First-principles data

With ωB97M(2)//PBE0-D3(BJ), we obtain for the gas-phase reaction RuCp(allyl)(CO) + NH3 → Ru(allyl)(NH2)(CO) + CpH (remark: not checked against measurements; the saddle lies below the separated products; the barrier from the reactants' complex may be much higher) an activation enthalpy at 298 K (one step, from separated reactants) of 194.2 kJ/mol.
With CCSD(T)//ωB97X-D3(BJ), we obtain for the homogeneous gas reaction GeCl4 + CH3 → GeCl3 + CH3Cl (abstraction route) (remark: the same calculation in ωB97M-V missed its lab check on activation energies; its basis overbinds saddles with such heavy atoms, so the barrier is probably too low) an activation enthalpy at 298 K (from separated reactants, doublet path) of 79.8 kJ/mol.
Calculations on the gas-phase reaction TaCl5 + H2O → TaCl4(OH) + HCl with ωB97M(2)//PBE0-D3(BJ) (remark: not checked against measurements; the barrier from the reactants' complex may be much higher) yield an activation enthalpy at 298 K (one step, from separated reactants) of 5.1 kJ/mol.
Calculations on the gas-phase reaction Sn(nPr)Cl3 → SnHCl3 + propene with ωB97M(2)//PBE0-D3(BJ) (remark: not checked against measurements) yield an activation enthalpy at 298 K (one step) of 292.2 kJ/mol.
Calculations on the gas-phase protolysis MoH2Cp2 + HCOOH → MoH(HCOO)Cp2 + H2 with PW6B95-D3(BJ)//ωB97X-D3(BJ) (remark: the same calculation in ωB97M-V missed its lab check on activation energies) yield an activation enthalpy at 298 K (from separated reactants, singlet path) of 126.4 kJ/mol.
With ωB97M-V//PBE0-D3(BJ), we obtain for the gas-phase reaction Al(CH3CH(CH2)CH3)I2 → Al(CH3)I2 + CH3CHCH2 (remark: this method missed its lab check on main-group barriers) an activation enthalpy at 298 K (one step) of 148.7 kJ/mol.
With r2SCAN-D4//PBE0-D3(BJ), we obtain for the gas-phase reaction BH2(OSiMe3) → BH + SiMe3(OH) (remark: not checked against measurements; the saddle lies below the separated products) an activation enthalpy at 298 K (one step) of 452.1 kJ/mol.
Calculations on the gas-phase reaction Ru(dmbd)(CO)2 + cyclo[NHSiH2NHSiH2] → RuH(cyclo[NSiH2NHSiH2])(dmbd)(CO)2 (second reactant: a molecular model of a silazane ring of two Si; surface modeled: silicon nitride; dmbd: 2,3-dimethylbutadiene) with r2SCAN-D4//ωB97X-D3(BJ) (remark: not checked against measurements; a structure keeps a stray imaginary mode; part of the path wasn't followed, so the barrier may be higher) yield an activation enthalpy at 298 K (from separated reactants, singlet path) of 56.7 kJ/mol.
Calculations on the gas-phase reaction TaF4(NHMe) → TaHF4 + HN=CH2 with r2SCAN-D4//PBE0-D3(BJ) (remark: not checked against measurements; the saddle lies below the separated products) yield an activation enthalpy at 298 K (one step) of 197.9 kJ/mol.
With ωB97M-V//ωB97X-D3(BJ), we obtain for the gas-phase reaction SiCl3(CH2CH2CH3) + Si(NH2)3 → SiCl2(CH2CH2CH3) + SiCl(NH2)3 (second reactant: a molecular model of a K centre, which is a threefold Si with an unpaired electron; surface modeled: silicon nitride) (remark: not checked against measurements) an activation enthalpy at 298 K (from separated reactants, doublet path) of 34.4 kJ/mol.
Calculations on the gas-phase reaction Al(CH3CH(CH2)CH3)3 → Al(CH3CH(CH2)CH3)2(CH3) + CH3CHCH2 with CCSD(T)//PBE0-D3(BJ) (remark: the same calculation in ωB97M-V missed its lab check on main-group barriers) yield an activation enthalpy at 298 K (one step) of 155.0 kJ/mol.
With r2SCAN-D4//ωB97M-V, we obtain for the gas-phase reaction BEt3 → BHEt2 + C2H4 (remark: the same calculation in ωB97M-V missed its lab check; the saddle lies below the separated products) an activation enthalpy at 298 K (one step) of 132.7 kJ/mol.